Computed values

GeH2Cl(NHMe), 250 °C / B3LYP-D3(BJ) saddle energies with OrbMol vibrations in transition-state theory and a hole-coating simulation / log10 of the exposure that coats the hole, in Pa·s 2.14 / log10 of the slower surface's coated share -1.55
B(iPr)Cl2, 100 °C / B3LYP-D3(BJ) saddle energies with OrbMol vibrations in transition-state theory and a hole-coating simulation / log10 of the exposure that coats the hole, in Pa·s 1.31 / log10 of the slower surface's coated share -3.41
dimethoxydimethylgermane at 200 °C / B3LYP-D3(BJ) saddle energies with OrbMol vibrations in transition-state theory and a hole-coating simulation / log10 of the exposure that coats the hole, in Pa·s 6.52
Ge(iPr)Cl2(N(CCF)C(C)(C)C), 400 °C / B3LYP-D3(BJ) saddle energies with OrbMol vibrations in transition-state theory and a hole-coating simulation / log10 of the exposure that coats the hole, in Pa·s 3.32
B(iPr)(N(C)CC(F)(F)F)2, 450 °C / B3LYP-D3(BJ) saddle energies with OrbMol vibrations in transition-state theory and a hole-coating simulation / log10 of the exposure that coats the hole, in Pa·s 8.50 / log10 of the slower surface's coated share -2.70
Me2HSiNMe2 at 150 °C / B3LYP-D3(BJ) saddle energies with OrbMol vibrations in transition-state theory and a hole-coating simulation / log10 of the exposure that coats the hole, in Pa·s 4.64 / log10 of the slower surface's coated share -8.94
(Me2N)2SiH2 (T = 200 °C) / B3LYP-D3(BJ) saddle energies with OrbMol vibrations in transition-state theory and a hole-coating simulation / log10 of the exposure that coats the hole, in Pa·s 4.87